First-principles data

## CH3CH2OH* on Ir(111) with C5H5 preadsorbed at 1.9 nm⁻², simulation cell of 1.61 nm² in the surface plane
optB88-vdW//rev-vdW-DF2 results
remark: the same calculation in rev-vdW-DF2 missed its lab check on clean surfaces; the layer has a lower arrangement that the search missed
adsorption energy (negative if bound): -0.75 eV

## NO adsorbed on Al/Cu-terminated η2-CuAl(001) (axes b < c < a)
RPBE//rev-vdW-DF2 results
remark: the same calculation in rev-vdW-DF2 missed its lab check
adsorption energy (negative if bound): -1.79 eV
formation energy (against NH3(g), H2O(g) and H2(g)): 2.30 eV